Relaxed structures from a DFT study of Zn2SnO4 (P4122) with W on 25% of the Sn sites (3.1×10²¹ cm⁻³); periodic array of neutral dopants, at the undoped r2SCAN lattice

They can include metastable forms, forms that only their symmetry keeps from distorting, and reference structures, such as a clean host or a free molecule. Many lattices were held, and may come from another functional.

A doped cell (16 O, 3 Sn, 1 W and 8 Zn atoms, net moment 1.9 μB), relaxed in r2SCAN on the undoped crystal's lattice:
28
Lattice="6.133 0 0 0 6.133 0 0 0 8.6148" pbc="T T T"
O 4.517 0.079 0.04
Zn 0 1.378 0
W 3.066 1.435 0
O 4.494 2.929 0.083
Zn 1.559 4.574 1.09
O 3.231 1.552 2.082
O 6.087 1.562 2.053
Zn 4.736 0.007 2.167
Sn 4.697 3.06 2.161
O 3.203 4.557 2.24
O 6.062 4.574 2.19
Zn 1.57 1.552 3.209
O 4.565 3.203 4.235
Sn 3.066 4.701 4.307
Zn 0 4.75 4.307
O 1.559 6.072 4.348
O 4.574 6.072 4.266
O 1.568 3.203 4.38
Zn 4.563 1.552 5.406
Zn 1.397 0.007 6.448
O 0.071 4.574 6.425
O 2.929 4.557 6.374
O 2.902 1.552 6.532
Sn 1.436 3.06 6.454
O 0.046 1.562 6.562
Zn 4.574 4.574 7.525
O 1.639 2.929 8.532
O 1.616 0.079 8.575
